{"compound": "neutral H atom interacting with a neutral Mn atom in vacuum", "system": "lowest-energy electronic solution found, vs. two non-interacting atoms", "method": "scalar-relativistic LDA", "remark": "not checked against measurements", "interaction energy ΔE_int at 1.2 Å [eV]": -0.962, "interaction energy ΔE_int at 1.3 Å [eV]": -1.733}
{"compound": "an isolated pair of neutral C and Mo atoms", "system": "lowest electronic state found, relative to the separate atoms", "method": "scalar-relativistic MP2", "remark": "not checked against measurements", "interaction energy ΔE_int at 0.125 Å [eV]": 11573.0, "interaction energy ΔE_int at 0.15 Å [eV]": 8360.5, "interaction energy ΔE_int at 0.2 Å [eV]": 4907.6, "interaction energy ΔE_int at 0.25 Å [eV]": 3166.9, "interaction energy ΔE_int at 0.3 Å [eV]": 2097.5, "interaction energy ΔE_int at 0.35 Å [eV]": 1428.5}
{"compound": "an isolated pair of neutral O and Lu atoms", "system": "lowest electronic state found, relative to the separate atoms", "method": "scalar-relativistic ωB97M-V", "remark": "not checked against measurements", "interaction energy ΔE_int at 0.2 Å [eV]": 8990.5, "interaction energy ΔE_int at 0.25 Å [eV]": 5477.0, "interaction energy ΔE_int at 0.3 Å [eV]": 3555.1, "interaction energy ΔE_int at 0.35 Å [eV]": 2376.6, "interaction energy ΔE_int at 0.4 Å [eV]": 1630.4, "interaction energy ΔE_int at 0.45 Å [eV]": 1150.7}
{"compound": "neutral Na atom interacting with a neutral Pd atom in vacuum", "system": "lowest-energy electronic solution found, vs. two non-interacting atoms", "method": "scalar-relativistic PBE0", "remark": "not checked against measurements", "interaction energy ΔE_int at 0.5 Å [eV]": 987.1, "interaction energy ΔE_int at 0.6 Å [eV]": 553.7, "interaction energy ΔE_int at 0.7 Å [eV]": 330.7, "interaction energy ΔE_int at 0.8 Å [eV]": 205.7, "interaction energy ΔE_int at 0.9 Å [eV]": 130.9, "interaction energy ΔE_int at 1 Å [eV]": 83.88}
{"compound": "neutral Zr atom interacting with a neutral In atom in vacuum", "system": "lowest-energy electronic solution found, vs. two non-interacting atoms", "method": "scalar-relativistic PBE0", "remark": "not checked against measurements", "interaction energy ΔE_int at 2.2 Å [eV]": 0.648, "interaction energy ΔE_int at 2.4 Å [eV]": -0.886, "interaction energy ΔE_int at 2.6 Å [eV]": -1.507}
{"compound": "an isolated pair of neutral Cu and Xe atoms", "system": "lowest electronic state found, relative to the separate atoms", "method": "scalar-relativistic LDA", "remark": "not checked against measurements", "interaction energy ΔE_int at 1.3 Å [eV]": 41.11, "interaction energy ΔE_int at 1.4 Å [eV]": 26.49, "interaction energy ΔE_int at 1.5 Å [eV]": 16.95, "interaction energy ΔE_int at 1.6 Å [eV]": 10.69, "interaction energy ΔE_int at 1.8 Å [eV]": 3.921, "interaction energy ΔE_int at 2 Å [eV]": 1.132}
{"compound": "neutral H atom interacting with a neutral Ru atom in vacuum", "system": "lowest-energy electronic solution found, vs. two non-interacting atoms", "method": "scalar-relativistic MP2", "remark": "not checked against measurements", "interaction energy ΔE_int at 1.2 Å [eV]": -0.890, "interaction energy ΔE_int at 1.3 Å [eV]": -1.906}
{"compound": "neutral Na atom interacting with a neutral Y atom in vacuum", "system": "lowest-energy electronic solution found, vs. two non-interacting atoms", "method": "scalar-relativistic MP2", "remark": "not checked against measurements", "interaction energy ΔE_int at 0.7 Å [eV]": 299.6, "interaction energy ΔE_int at 0.8 Å [eV]": 185.2, "interaction energy ΔE_int at 0.9 Å [eV]": 121.5, "interaction energy ΔE_int at 1 Å [eV]": 83.39, "interaction energy ΔE_int at 1.1 Å [eV]": 58.44, "interaction energy ΔE_int at 1.2 Å [eV]": 41.16}
{"compound": "an isolated pair of neutral Na and Sc atoms", "system": "lowest electronic state found, relative to the separate atoms", "method": "scalar-relativistic r²SCAN", "remark": "not checked against measurements", "interaction energy ΔE_int at 1.5 Å [eV]": 8.893, "interaction energy ΔE_int at 1.6 Å [eV]": 6.106, "interaction energy ΔE_int at 1.8 Å [eV]": 2.992, "interaction energy ΔE_int at 2 Å [eV]": 1.468, "interaction energy ΔE_int at 2.2 Å [eV]": 0.628, "interaction energy ΔE_int at 2.4 Å [eV]": 0.145}
{"compound": "neutral S atom interacting with a neutral Os atom in vacuum", "system": "lowest-energy electronic solution found, vs. two non-interacting atoms", "method": "scalar-relativistic LDA", "remark": "not checked against measurements; lacks spin-orbit coupling, which matters here", "interaction energy ΔE_int at 1.6 Å [eV]": -0.734, "interaction energy ΔE_int at 1.8 Å [eV]": -4.799, "interaction energy ΔE_int at 2 Å [eV]": -5.870}
{"compound": "neutral Ru atom interacting with a neutral Pd atom in vacuum", "system": "lowest-energy electronic solution found, vs. two non-interacting atoms", "method": "scalar-relativistic MP2", "remark": "not checked against measurements", "interaction energy ΔE_int at 0.4 Å [eV]": 5561.8, "interaction energy ΔE_int at 0.45 Å [eV]": 3952.2, "interaction energy ΔE_int at 0.5 Å [eV]": 2906.3, "interaction energy ΔE_int at 0.6 Å [eV]": 1659.6, "interaction energy ΔE_int at 0.7 Å [eV]": 964.9, "interaction energy ΔE_int at 0.8 Å [eV]": 554.8}
{"compound": "an isolated pair of neutral V and Cu atoms", "system": "lowest electronic state found, relative to the separate atoms", "method": "scalar-relativistic ωB97M-V", "remark": "not checked against measurements", "interaction energy ΔE_int at 1.8 Å [eV]": 0.816, "interaction energy ΔE_int at 2 Å [eV]": -0.770}